Calculated properties

bare anatase TiO2(101), F atom (bonded to Ti of the surface; F-surface Ti 1.77 Å) of reacted XeF2 (split into Xe (with no bond to the surface) and 2 × F (on Ti)), coverage 0.86 per nm²
functional: r2SCAN+rVV10
remark: other products may be lower
z − z(top heavy atom of the adsorbate-free surface): 1.2 Å

bare β-Si₃N₄ (0001) surface, O atom (bonded to C and Si, and to Si of the surface; O-C 1.45 Å, O-Si 1.99 Å, O-surface Si 1.65 Å) of intact adsorbed Si(OEt)4, adsorbed at a surface density of 0.67 × 10¹⁴ per cm²
functional: r2SCAN+rVV10
remark: the surface is metastable, as it has a lower form; partly dissociated, with a bond stretched by over 18%
z − z(top heavy atom of the adsorbate-free surface): 1.2 Å

bare GaAs(110), F atom (in F3S, which has no bond to the surface; bonded to S; F-S 1.53 Å) of reacted SF6 (split into F3S (with no bond to the surface) and 3 × F (on Ga)), coverage 0.74 per nm²
functional: r2SCAN+rVV10
remark: other products may be lower
z − z(top heavy atom of the adsorbate-free surface): 2.8 Å

bare Cu(100), F atom (bonded to 2 Cu of the surface; F-surface Cu 2.01 Å) of reacted SF6 (split into F3S (with no bond to the surface) and 3 × F (on Cu)), coverage 0.99 per nm²
functional: r2SCAN+rVV10
remark: other products may be lower
z − z(top heavy atom of the adsorbate-free surface): 1.6 Å

pristine (001) facet of C54-type TiSi₂, W atom (in Cl3W; bonded to 3 Cl, and to 2 Si and 2 Ti of the surface) of reacted WCl6 (split into Cl3W (on Si and Ti) and 3 × Cl (on Ti)), adsorbed at a surface density of 0.64 × 10¹⁴ per cm²
functional: r2SCAN+rVV10
remark: the thin slab distorts; the surface is metastable, as it has a lower form; other products may be lower
z − z(top heavy atom of the adsorbate-free surface): 1.9 Å

hydroxylated monoclinic HfO2(-111), with 2.3 terminal OH and 2.3 bridging OH per nm², Cl atom (bonded to Nb; Cl-Nb 2.33 Å) of intact adsorbed NbCl5, coverage 0.76 per nm²
functional: r2SCAN+rVV10
remark: a bond of the surface opens
z − z(top heavy atom of the adsorbate-free surface): 3.4 Å

dimerized Si(100) (2×1) with a monolayer of Cl, one on each dimer atom, O atom (in C4H12O4Ti; bonded to C and Ti; O-C 1.40 Å, O-Ti 1.81 Å; one of 2 alike) of reacted Ti(OMe)4 (turned into C4H12ClO4Ti (with Cl from the slab, on Si)), adsorbed at a surface density of 0.85 × 10¹⁴ per cm²
functional: r2SCAN+rVV10
remark: other products may be lower
z − z(top heavy atom of the adsorbate-free surface): 1.8 Å

hydroxylated bixbyite In₂O₃(111) substrate with 3.4 × 10¹⁴ bridging OH groups/cm², N atom (in C12H33HfN4; bonded to 2 C and Hf; N-C 1.45 to 1.46 Å, N-Hf 2.07 Å; one of 2 alike) of reacted Hf(NEtMe)4 (turned into C12H33HfN4 (with H from the slab, on O)), adsorbed at a surface density of 0.56 × 10¹⁴ per cm²
functional: r2SCAN+rVV10
remark: other products may be lower
z − z(top heavy atom of the adsorbate-free surface): 4.0 Å